VCrRbCl$_6$ (space group No. 149) by MACE-MPA-0 (machine-learned potential) => E$_f$ -1.49 eV per atom